[MS2] K3NaSn3Se8 [P4/nbm, #125]: volume = 31.0 Å³ per atom